First-principles data

F-terminated monoclinic HfO2(001) (7.6 bridging F/nm²), C atom (bonded to 3 H and C) of intact adsorbed EtSH, coverage 0.95 per nm² | PBEsol ΔSCF on r2SCAN+rVV10 geometries (remark: its lab check passed, but had no case like this; one of several forms of this termination; the surface is metastable, as it has a lower form) | core-level C 1s binding energy (from the vacuum level of the adsorbate-free surface, calibrated to one measured line) 290.67 eV
bare a-Al2O3 surface, surface O atom (bonded to 2 Al; 2.8 Å below the adsorbate-free surface's top heavy atom) beside reacted acetylacetone (enol) (split into C5H7O2 (on Al) and H (on O)), coverage 0.90 per nm² | r2SCAN ΔSCF on r2SCAN+rVV10 geometries (remark: one small patch, and a learned potential made the glass; other products may be lower) | core-level O 1s binding energy (from the vacuum level of the adsorbate-free surface, calibrated to one measured line) 536.17 eV | core-level O 1s binding-energy shift (relative to the substrate's own line) -0.70 eV | initial-state part of the O 1s shift (relative to the substrate's own line) -0.49 eV | final-state (screening) part of the O 1s shift (relative to the substrate's own line) -0.21 eV
α-cristobalite SiO2(101) with 4.9 single silanols per nm², band of the O-H stretch of OH bonded to Al and Si (mixed with the O-H stretch of weakly hydrogen-bonded OH bonded to Si; one mode per cell) at the reacting site after the step O-SiMe3* + Al2Me6 → O-Al2Me5* + SiMe4 (earlier: SiMe3(NMe2) binds at O-H and loses NMe2 as HNMe2), 1.6 nm² cell | r2SCAN+rVV10 (remark: such values missed their lab check in r2SCAN+rVV10; the product may have lower forms) | harmonic wavenumber 3725 cm-1 | harmonic wavenumber with D in place of H 2712 cm-1
Si(100)-(2×1) with one NH2 and one H coadsorbed on each dimer in a non-alternating arrangement along the row, N atom (bonded to 3 Si of the surface) of reacted NF3 (split into N (on Si) and 3 × F (on Si)), coverage 0.85 per nm² | r2SCAN on r2SCAN+rVV10 geometries (remark: other products may be lower) | Bader charge of N (ground state) -2.28 e | Bader charge of N (with the core hole, counting its charge) -1.74 e | adsorbate's gain of Bader electrons with the core hole (which overstates the charge transfer) 0.44
BBr3 + GeH4 → BHBr2 + GeH3Br (gas-phase ligand exchange) | ωB97X-D3(BJ) | B-H distance (new bond in the first product) 1.19 Å | B-H Mayer bond order (new bond in the first product) 0.99 | Hirshfeld charge on the B in the first product 0.12 e | Ge-Br distance (new bond in the second product) 2.30 Å | Ge-Br Mayer bond order (new bond in the second product) 1.01 | Hirshfeld charge on the Ge in the second product 0.30 e
clean Ti(0001), ordered monolayer of the phosphonic acid C10H6F17O3P (R-PO(OH)2 → RPO3H* + ½ H2, R = 1H,1H,2H,2H-perfluorodecyl), 2.25 molecules per nm², 1 per cell | optB88-vdW on rev-vdW-DF2 geometries (remark: this kind of calculation missed its lab check; r2SCAN+rVV10's magnetism here may be an artefact; such changes were mostly too negative; noisy by about 0.05 eV; without spin, though the layer may be magnetic) | change in work function on coating -0.81 eV
CH3CH2I* → CH2CH2I* + H* on Rh(111) at an hfac precoverage of 1.3 nm⁻², 1.57 nm² cell, hfac: hexafluoroacetylacetonate | harmonic transition-state theory on optB88-vdW//rev-vdW-DF2 (remark: the same calculation in rev-vdW-DF2 missed its lab check on clean surfaces' barriers; further bonds break past the saddle) | log10 of the forward rate constant in s⁻¹ (200 °C) 4.5 | log10 of the forward rate constant in s⁻¹ (300 °C) 6.0 | log10 of the forward rate constant in s⁻¹ (400 °C) 7.0
bilayer of HfSSe (S-Hf-Se from the bottom) in AbC BaC stacking, sites lettered from the bottom, anions in capitals | LDA (remark: not checked against measurements) | energy relative to AbC AcB stacking -5.91 meV per unit cell | interlayer spacing between the facing atomic planes 2.939 Å | electrostatic potential step (vacuum above minus below) -152.6 mV | interlayer shear mode of rigid layers 12.8 cm-1 | interlayer breathing mode of rigid layers 30.9 cm-1
Mo in Im-3m, #229, antimony at a substitutional site (Sb_Mo) | PBEsol on r2SCAN geometries (remark: not checked against measurements) | solution energy (against bulk Sb) 0.55 eV
amorphous indium gallium oxide with an atomic In:Ga ratio of 2:1, O atom (bonded to 3 In and 1 Ga; 3.97 Å from the defect) at an O vacancy holding two H (charge 0; as two H on metals; the missing O was bonded to 2 In and 2 Ga; nearest metals In at 1.9 Å, Ga at 2.1 Å, In at 2.1 Å, Ga at 2.9 Å and Ga at 3.4 Å) | HSE06 on r2SCAN geometries (remark: such values missed their lab check; a learned potential made the glass; includes a lasting rearrangement of the glass; the sign means little, as η is near 1) | quadrupole coupling C_Q of ¹⁷O 1.65 MHz
Ni(CH3N(CH3)CH2C(CH3)O)(dmap) adsorbed on Al-terminated NiAl(100), dmap: 1-dimethylamino-2-propoxide | rev-vdW-DF2 (remark: this method missed its lab check; close to its periodic image, so may depend on the cell's size) | formation energy (against Ni(s), CH4(g), H2O(g), NH3(g) and H2(g)) 4.61 eV
rutile SnO2, cobalt-for-tin substitution (Co_Sn), charge 0, spin 1/2, about D2h symmetry | HSE | net spin on all the Co atoms 1.17 electrons | net spin on all the O atoms -0.17 electrons | net spin on all the Sn atoms 0.00 electrons
wurtzite GaN in P63mc, Tc on Ga's site, charge +1, spin 1/2, about Cs symmetry, nucleus: Ga with 4 N at 1.94 to 1.97 Å, 3.28 Å from the atom with the most spin, mean of 2 alike | PBEsol on HSE06 geometries (remark: the isotropic part lacks core polarization) | isotropic ⁶⁹Ga hyperfine coupling a 8.44 MHz | axial ⁶⁹Ga hyperfine coupling b (A∥ = a + 2b) 1.83 MHz
wurtzite AlN, zinc-silicon pair (Zn_Al–Si_Al), charge +1, spin 1/2, about C1 symmetry, nucleus: Si with 4 N at 1.74 to 1.79 Å, part of the defect, 3.76 Å from the atom with the most spin | r2SCAN on HSE06 geometries | net spin on the atom (in its Voronoi cell) 0.000 electrons
a shorted capacitor of wurtzite Al0.67Sc0.33N (0001) between Pt(111) electrodes, 8 cation planes thick, ordered alloy with zigzag chains of the rarer cation, fcc Pt strained to fit the film, abrupt single-domain model, polarized from bottom to top, with one added H atom in the layer of cation plane 5 from the bottom, one per 55 Å², neutral cell | RPBE on r2SCAN+rVV10 geometries (remark: not checked against measurements) | formation energy of the added H (relative to H2 at 0 K, uncorrected) 0.70 eV
product complex of the gas-phase protolysis Co(EtCp)2 + CH3OH → Co(CH3O)(EtCp) + EtCpH, doublet; EtCpH: 1-ethylcyclopentadiene | PBE0-D3(BJ)//ωB97X-D3(BJ) (remark: not checked against measurements) | enthalpy at 298 K relative to the separated reactants 48.2 kJ/mol
initially clean Au(100) after adsorption of 11.9 S atoms per nm², reaction 1/2 S2(g) → S(surface), 1.34 nm² cell | RPBE//r2SCAN+rVV10 (remark: r2SCAN+rVV10 missed its lab check; a rebuilt layer, which a real surface needn't reach) | mean reaction energy (from zero up to this coverage) -0.65 eV | mean reaction energy (from 8.9 per nm² up to this coverage) -0.83 eV
rock salt GaN with Zn on 37.5% of the cation sites and W on 12.5% of the cation sites, stress-free, one quasi-random Ga24Zn18W6N48 cell | r2SCAN+rVV10 | effective coordination number of Ga 4.7 | mean bond length of Ga 2.037 Å | effective coordination number of Zn 4.7 | mean bond length of Zn 2.152 Å | effective coordination number of W 4.3 | mean bond length of W 1.942 Å
gas-phase ligand exchange Pt(CH3)2(cod) + SiH2I2 → Pt(CH3)(cod)I + SiH2ICH3, cod: 1,5-cyclooctadiene | ωB97X-D3(BJ) | reaction entropy at 298 K and 1 bar 6.9 J/(mol K) | zero-point contribution to the reaction enthalpy 2.0 kJ/mol
CCCHCCF2 adsorbed on Al/Cu-terminated θ-CuAl2(101) | optB88-vdW//rev-vdW-DF2 (remark: the same calculation in rev-vdW-DF2 missed its lab check) | formation energy (against CH4(g), HF(g) and H2(g)) 8.34 eV
diamond (C), silicon-vacancy complex (Va_C–Si_C), net spin 1 μB at charge -1 and 0 μB at charge -2 | r²SCAN | mass-weighted displacement ΔQ between the charge states (-1/-2) 0.20 amu^½ Å | largest displacement of an atom between the charge states (-1/-2) 0.02 Å
CH2C(CH)N* dissociating to CH2CN* + CH* on Al/Cu-terminated η2 CuAl(001) in the b < c < a axis convention | harmonic transition-state theory on RPBE//rev-vdW-DF2 | log10 of the backward rate constant in s⁻¹ (300 °C, per site at unit coverages) -2.3
amorphous gallium zinc oxide with an atomic Ga:Zn ratio of 1:1, O atom (bonded to 2 Ga and 1 Zn; 2.37 Å from the defect) at an O vacancy (charge +2; the missing O was bonded to 2 Ga and 1 Zn; nearest metals Ga at 1.8 Å, Zn at 2.5 Å, Ga at 2.6 Å, Ga at 2.7 Å and Ga at 3.4 Å) | r²SCAN (remark: not checked against measurements; a learned potential made the glass; includes a lasting rearrangement of the glass; without the cell's charged background, about 0.2 eV higher per unit of positive charge; with the core hole its sign may differ) | initial-state O 1s binding-energy shift (relative to its element's mean in the defect-free film) 0.07 eV | initial-state O 1s binding-energy shift (relative to the same atom without the defect) 0.36 eV
InGaZnO4 (amorphous, quench rate = 270 K/ps), Zn atom (with a share of the trapped electrons; neighbours O at 1.90, 1.96 and 2.00 Å; nearest metal Ga at 2.53 Å; 1.83 Å from the defect) at an O vacancy with one H 2.1 Å away (charge -1; as H on metal; the missing O was bonded to 1 Ga and 3 Zn; the metals nearest to the vacant site are Ga at 1.7 Å, Zn at 1.8 Å, Zn at 2.0 Å, Zn at 2.6 Å and Zn at 2.7 Å) | LAK ΔSCF on r2SCAN geometries (remark: not checked against measurements; a learned potential made the glass; it may ionize in a larger cell; metals trap two of the electrons, and in HSE06 such forms are almost never as stable as charge +1; includes a lasting rearrangement of the glass; without the cell's charged background, about 0.2 eV higher per unit of positive charge) | core-level Zn 2p binding-energy shift (relative to its element's mean in the defect-free film) -1.23 eV